First-principles data

## SnPTe₃(101̄4) [R3̄, #148]
r²SCAN+rVV10 results
remark: perhaps lowered by a distortion
surface energy: 0.23 J/m²

## CdPt₃O₆(021) [Cmmm, #65]
r2SCAN meta-GGA results
surface energy: 1.27 J/m²